Calculated properties

- Cu3PTe4 (space group I-42m): r2SCAN+rVV10 bulk modulus 62 GPa
- hexagonal Mn2Al5 (space group P6_3/mmc): DFT-r2SCAN bulk modulus 103 GPa
- Hf2Al3C4 (space group P63/mmc): DFT-PBEsol bulk modulus 205 GPa
- BaCa7Zr12O32 (space group Cm): DFT-r2SCAN bulk modulus 118 GPa
- monoclinic PdZr7Ge8O32 (space group C2): DFT-r2SCAN bulk modulus 211 GPa
- orthorhombic Sr3Sb2O (space group Cmcm): r2SCAN+rVV10 bulk modulus 42 GPa
- La4SiO2 (space group Cmcm): r2SCAN+rVV10 bulk modulus 83 GPa
- orthorhombic CuGeAsSe (space group Pmn2_1): DFT-r2SCAN bulk modulus 70 GPa
- YPt2In (space group P63/mmc): DFT-r2SCAN bulk modulus 135 GPa
- tetragonal DyCr4Al8 (space group I4/mmm): DFT (LDA) bulk modulus 137 GPa
- trigonal HfTa2C3 (space group P-3m1): DFT-r2SCAN bulk modulus 308 GPa
- monoclinic La3FeBr3 (space group P2_1/m): r2SCAN+rVV10 bulk modulus 28 GPa
- triclinic ZnGa3ON3 (space group P1): DFT-r2SCAN bulk modulus 180 GPa
- tetragonal BaMg3Ga (space group I4mm): DFT-r2SCAN bulk modulus 32 GPa
- tetragonal MgZn4Te5 (space group I-4): r2SCAN+rVV10 bulk modulus 49 GPa
- orthorhombic ZrAsTe (space group Immm): DFT-r2SCAN bulk modulus 69 GPa
- ZrHg3 (space group Pm-3m): DFT-PBEsol bulk modulus 103 GPa
- In8As7P (space group F-43m): r2SCAN+rVV10 bulk modulus 61 GPa
- layered LiMoO2 (space group R-3m): r2SCAN+rVV10 bulk modulus 186 GPa
- monoclinic Rb3GeTe3 (space group C2/c): r2SCAN+rVV10 bulk modulus 14 GPa
- tetragonal Ca2SnN2 (space group P4_2/mbc): DFT-r2SCAN bulk modulus 80 GPa
- tetragonal UPt8 (space group I4/mmm): DFT-r2SCAN bulk modulus 245 GPa
- monoclinic HfZrS6 (space group Pm): r2SCAN+rVV10 bulk modulus 44 GPa
- LiSnSbSe3 (space group P21/c): r2SCAN+rVV10 bulk modulus 28 GPa